DFT results

The point defect Ag_Ir (site 2 of 3) in La2Ir5B4 [Fmmm] (1 out of 15) was studied in r²SCAN, where its energy of substitution equals 2.95 eV.

The point defect W_Fe in FeIr3 [P4/mmm] (1 out of 8) was studied in vdW-DF (remark: doubtful: it includes the strain energy of another functional's geometry), where its energy of substitution equals -1.37 eV.

The point defect Hf_Ti in beta-Al2TiO5 (1 out of 6) was studied in r2SCAN+rVV10, where its energy of substitution equals -0.65 eV.

Within rev-vdW-DF2, the point defect Sb_Pb (6-fold site) in shandite-type Pd3Pb2Se2 (1 out of 8) (remark: doubtful: it includes the strain energy of another functional's geometry) is found to have an energy of substitution of 0.43 eV.

Within r²SCAN, the point defect Mg_In in Zr2AgIn [I4/mmm] (1 out of 8) is found to have an energy of substitution of 1.08 eV.

Pt substituting for Ag in La6AgGa [C2/m] (1 in 4) was studied in PBEsol, where its energy of substitution equals -1.50 eV.

O substituting for C (next to 3 Nb and 3 Ti) in TiNb3C2N2 [R3m] (1 in 8) was studied in LDA (remark: doubtful: it includes the strain energy of another functional's geometry), where its energy of substitution equals -3.46 eV.

The point defect C_N (site 1 of 5) in Ga7AlN5P3 [Pm] (1 out of 10) was studied in HSE06, where its energy of substitution equals 2.01 eV.

The point defect W_Cu in stannite Cu2HgSnTe4 (1 out of 8) was studied in PBEsol (remark: doubtful), where its energy of substitution equals 3.17 eV.

Te substituting for S (site 2 of 2) in Y8C3NS4 [R-3m] (1 in 8) was studied in PBEsol, where its energy of substitution equals 2.53 eV.

Within BEEF-vdW, the point defect Hf_Sn in ilmenite-type CdSnO3 (1 out of 8) (remark: doubtful: it includes the strain energy of another functional's geometry) is found to have an energy of substitution of -5.40 eV.

Within PET-OMat-S (machine-learned potential), Pb substituting for Si in A15 Mo3Si [Pm-3n] (1 in 8) is found to have an energy of substitution of 3.44 eV.

S substituting for O (2-fold site) in BaFe2B2O7 [R32] (1 in 28) was studied in r2SCAN+rVV10 (remark: not the ground state), where its energy of substitution equals 1.71 eV.

The point defect Cd_Al in BiAlO3 [P4mm] (1 out of 8) was studied in r²SCAN (remark: doubtful), where its energy of substitution equals 6.95 eV.

The point defect Ga_Ge in Ti5Ge3 [P-31m] (1 out of 18) was studied in r²SCAN, where its energy of substitution equals 0.61 eV.

Fe substituting for Al in YIrAl4Si2 [P4/mmm] (1 in 16) was studied in r2SCAN+rVV10, where its energy of substitution equals 0.35 eV.